Q: What does r2SCAN ΔSCF on r2SCAN+rVV10 geometries give for a Cl atom (bonded to Hf of the surface; accepting an H bond from O) of reacted Si2Cl6 (split into Cl5Si2 (on Hf and O) and Cl (on Hf)) on hydroxylated monoclinic HfO2(-111), with 2.3 terminal OH and 2.3 bridging OH per nm² (coverage 0.76 per nm²) (remark: its lab check passed, but had no case like this; other products may be lower)?
A: The Cl 2p3/2 binding energy (referenced to the vacuum level of the adsorbate-free surface, calibrated to one measured line) is 202.72 eV.

Task: estimate the HSE06 result for a complex of a vacancy on the O sublattice and a vacancy on the Zr sublattice in ordered Hf0.5Zr0.5O2 (Pc) (polar orthorhombic phase, Hf and Zr in alternate (001) planes, charge -1, spin 1/2, on the O site with 1 Hf and 2 Zr at a mean 2.11 Å, about C1 symmetry, nucleus: O with 2 Hf at 2.10 to 2.11 Å and 1 Zr at 2.11 Å, 2.7 Å from the atom with the most spin) (remark: this charge is never the stable one).
Answer: ¹⁷O A-tensor eigenvalue of smallest magnitude -1.88 MHz, ¹⁷O principal hyperfine coupling constant (middle by magnitude) -2.14 MHz, ¹⁷O principal hyperfine coupling constant (largest in magnitude) -13.5 MHz and core contribution to the ¹⁷O Fermi contact term 3.02 MHz